DFT results

Calculations on a-Ge$_{30}$P$_{10}$Te$_{18}$Se$_{42}$ (at.%) with r2SCAN+rVV10 (remark: a learned potential made the glass; its conductivities tend to be high) yield a k$_{min}$(300 K) in the Cahill-Pohl model of 0.31 W m⁻¹ K⁻¹, a high-temperature minimum thermal conductivity (Cahill model) of 0.31 W m⁻¹ K⁻¹, a longitudinal wave velocity of 2.55 km/s and a shear wave speed of 1.42 km/s. With r2SCAN+rVV10, we obtain for a-ZnO-In$_2$O$_3$ (molar ratio 86.4:13.6) (remark: a learned potential made the glass) a k$_{min}$(300 K) in the Cahill-Pohl model of 0.93 W m⁻¹ K⁻¹, a high-temperature minimum thermal conductivity (Cahill model) of 1.1 W m⁻¹ K⁻¹, a longitudinal wave velocity of 5.14 km/s and a shear wave speed of 2.47 km/s. With r2SCAN+rVV10, we obtain for a-Ge$_9$As$_5$Sb$_5$Se$_{81}$ (at.%) (remark: a learned potential made the glass; its conductivities tend to be high) a k$_{min}$(300 K) in the Cahill-Pohl model of 0.24 W m⁻¹ K⁻¹, a high-temperature minimum thermal conductivity (Cahill model) of 0.25 W m⁻¹ K⁻¹, a longitudinal wave velocity of 2.09 km/s and a shear wave speed of 1.11 km/s. With r2SCAN+rVV10, we obtain for amorphous Ge43Si21S36 (remark: a learned potential made the glass; its conductivities tend to be high) a k$_{min}$(300 K) in the Cahill-Pohl model of 0.58 W m⁻¹ K⁻¹, a high-temperature minimum thermal conductivity (Cahill model) of 0.61 W m⁻¹ K⁻¹, a longitudinal wave velocity of 4.17 km/s and a shear wave speed of 2.44 km/s.